Calculated properties

1. freestanding (100)-oriented Hf<sub>0.5</sub>Zr<sub>0.5</sub>O<sub>2</sub> thin film 6 cation layers thick, cut from the ferroelectric orthorhombic Pca2_1 phase, polar axis c, Hf and Zr in alternate planes, 1×2 cell, bare, doped with 1 Ba for Hf and 1 O vacancy per 51 Å² cell, dopants in the outermost cation layer at the face with the lower vacuum level before doping: r2SCAN on r2SCAN+rVV10 geometries (remark: the same calculation in r2SCAN+rVV10 missed its lab check) Ba segregation energy with respect to the film middle (negative = segregation favored) -2.742 eV per Ba